| Compound | Space group | System | Method | Remark | Result |
|---|---|---|---|---|---|
| the reaction TiCpCl2* → TiCl2* + (Cp)* on N/Ti-terminated TiN(100) | - | - | harmonic transition-state theory on r2SCAN+rVV10//rev-vdW-DF2 | the same calculation in rev-vdW-DF2 missed its lab check on barriers; DFT didn't follow the whole path | log₁₀ of the forward rate constant k_f (s⁻¹) at 200 °C 1.7; log₁₀ of the forward rate constant k_f (s⁻¹) at 300 °C 3.8; log₁₀ of the forward rate constant k_f (s⁻¹) at 400 °C 5.3; log10 k_b (s⁻¹ per site, unit coverages) at 300 °C 11.0 |
| zincblende AlN with 25% Sc cation substitution | - | zero external stress, random alloy modelled by one Al36Sc12N48 SQS | DFT-r2SCAN | - | cell parameter a 4.496 angstrom |
| paratellurite (TeO2) | - | hydrogen incorporated on the oxygen sublattice | DD-RSH-CAM | the host's gap may be too wide; this method missed its lab check | (+1/−1) charge transition level above the VBM 3.21 eV; (+1/−1) charge transition level below the CBM 1.72 eV |
| gas-phase reaction SiH(NMe2)3 → Si(NMe2)3 + H | - | - | a collision-limit estimate on ωB97M-V//PBE0-D3(BJ) | not checked against measurements | log₁₀ of the upper-bound high-pressure-limit rate coefficient in s⁻¹ at 200 °C -26.8; log₁₀ of the upper-bound high-pressure-limit rate coefficient in s⁻¹ at 300 °C -19.1; log₁₀ of the upper-bound high-pressure-limit rate coefficient in s⁻¹ at 400 °C -13.6 |
| H-terminated Si(001)-(2×1) with one subsurface P atom directly below the reaction site | - | reaction H* + H* → H2(g) (recombinative desorption) at neighbouring atoms of two dimers in one row (Si-H and Si-H), surface cell area 2.36 nm² | RPBE//r2SCAN+rVV10 | r2SCAN+rVV10 missed its lab check on barriers | activation energy 1.50 eV; E_a,rev (from adsorbed products) 0.55 eV |
| Si(100)-(2×1) with Br-saturated dimers (1 Br on each dimer Si) | - | one impact of a neutral 15 eV Ar atom, incident along the normal, aimed at a point 0.1 Å from the middle of the widest gap between the top atoms, on a line that passes 1.90 Å from Si 1.2 Å below the top and 0.15 Å from Si 2.5 Å below the top, slab at 0 K, depths below the host's highest atom, negative above it | r2SCAN molecular dynamics | the total energy wasn't well conserved; one trajectory, not a mean | net potential-energy increase ΔE_p after 661.5 fs 5.50 eV |
| clean Mo(110) | - | reaction BuPO3H2 → PC4H11O2* + O* (BuPO3H2 = butylphosphonic acid), 1.12 nm² surface unit cell | RPBE//r2SCAN+rVV10 | r2SCAN+rVV10 missed its lab check on barriers | surface reaction barrier starting from the adsorbed state 0.73 eV; transition-state level, with the zero of energy at the separated reactants 0.41 eV |
| hydroxylated monoclinic ZrO2(-111), with 4.5 bridging OH per nm² | - | reaction C6H11O* + H2 → C6H12O + H* at a full inhibitor layer of 3-hexyne (bound by hexyne + H* → C6H11*; 3.0 per nm²), 1.33 nm² cell | r2SCAN+rVV10 | - | newly formed H-Zr bond length in the product 2.00 angstrom |
| Si22C22O33H66 supercell representing low-k OSG (SiCOH) with one terminal methyl per Si | - | one H2O molecule | transition-state theory on r2SCAN on r2SCAN+rVV10 geometries | not checked against measurements; the glass is a bond-switching model; uncertain by an order of magnitude or more; a real film may be far more permeable; in some cells a lower path may be missing | log10 P (P in mol m⁻¹ s⁻¹ Pa⁻¹, dilute gas, 200 °C, median of 5 cells) -15.7; log10 P (P in mol m⁻¹ s⁻¹ Pa⁻¹, dilute gas, 400 °C, median of 5 cells) -15.4 |
| aqueous conversion of [Cu(C5H7O2)(H2O)4]⁺ (octahedral, doublet, ligand bound by 2 carbonyl O) to [Cu(C5H7O2)(H2O)2]⁺ (square planar, doublet, ligand bound by 2 carbonyl O) | - | balanced by liquid water; ligand, in any protonation state: acetylacetonate | PBE0-D3(BJ)/SMD//B3LYP-D4 with no outer waters | not checked against measurements | change in standard Gibbs free energy at 25 °C -0.6 kJ mol⁻¹ |
| CH3CH2CH2CH3 adsorbed on Si/Ti-terminated C54-TiSi2(131) (axes a < b < c) | - | - | rev-vdW-DF2 | this method missed its lab check | ΔE_ads (negative for stable adsorption) -0.76 eV; ΔE_f [CH4(g)/H2(g) reference] 1.20 eV |
| O3 on Ge(100)-(2×1) with each dimer atom capped by a single H | - | coverage 0.78 per nm², reacted: O3H (with H from the surface, on Ge) | rev-vdW-DF2//r2SCAN+rVV10 | not checked against measurements; other products may be lower | reactive adsorption energy relative to the gas-phase molecule (negative = exothermic) -2.55 eV |
| Mo occupying Ni sites at a symmetric tilt boundary in CsCl-type NiAl (Σ = 5, boundary plane (310), tilt axis [001]) | - | boundary loaded with 1.29 solute atoms per nm² | RPBE | not checked against measurements | ΔE_seg, most stable site, referenced to the like site in bulk NiAl (negative for binding) -1.02 eV |
| InAs | F-43m | extrinsic stacking fault on (111), repeated every 56 Å | HSE06 on r2SCAN geometries | the cell has little or no gap; a shift away from the gap comes only from the repetition | calculated BGN -0.011 eV; valence band maximum relative to that of the perfect crystal -0.001 eV; ΔE_c relative to the perfect crystal (positive = higher in energy) 0.010 eV |
| gaseous W(iPr)Cl5⁺ | - | doublet, rearranged, cation of: pentachloro(isopropyl)tungsten | ωB97X-D3(BJ) | - | Hirshfeld charge of the tungsten atom 0.55 e; min. signed Hirshfeld charge on one Cl atom 0.01 e; maximum Hirshfeld atomic charge q_max(Cl) 0.09 e; W Hirshfeld spin population 0.74; lowest spin population on an individual chlorine atom from Hirshfeld analysis 0.01; maximum Hirshfeld atomic spin population for Cl 0.10 |
| OH/NH-terminated β-Si3N4(0001) (6.0 OH/nm², 6.0 NH/nm²) | - | etch step (*N)2(*NH)Si(OH) + H2O(g) → (*N)2Si(OH)2···*NH2 (H2O adding across the Si-N back bond (to *NH), with a neighbouring group of the surface as the proton's relay), 1.50 nm² supercell | r2SCAN+rVV10 | not checked against measurements; the surface is metastable, as it has a lower form | reactant adsorption energy (negative if bound) -0.64 eV; relative energy of the product (separated reactants = 0) 0.89 eV |